Calculated properties

Ni$_6$PtPd$_3$ in Cm, Cm order with 41% unlike pairs | r2SCAN+rVV10 (remark: doubtful: it includes the strain energy of another functional's geometry) | relative energy taking the Pm atomic ordering with 54% unlike-species pairs as zero: -15.79 meV atom⁻¹